We ran DD-PBE0 on HSE06 geometries on Nb on Hf's site next to interstitial F in monoclinic HfO2 in P21/c (charge +1, spin 1/2, about C1 symmetry, nucleus: Hf with 7 O at 2.06 to 2.22 Å, 2.18 Å from the atom with the most spin) (remark: the isotropic part lacks core polarization) and found that its isotropic component of the ¹⁷⁷Hf hyperfine tensor is -16.3 MHz and its ¹⁷⁷Hf anisotropic hyperfine parameter b (A∥ = a + 2b) is -0.70 MHz.